## Al5As4Sb (I-4, No. 82)
DFT-PBEsol results
formation energy: -0.36 eV/atom

## AuZn2 (C2/m)
hybrid DFT (HSE06) results
formation energy: -0.18 eV/atom

## MnHgS2 (Pmc2_1, No. 26)
PET-OMat-S (machine-learned potential) results
remark: not the ground state
formation energy: -0.34 eV/atom

## H2Pb2SOI2 (Cm, No. 8)
vdW-DF2 results
formation energy: -0.85 eV/atom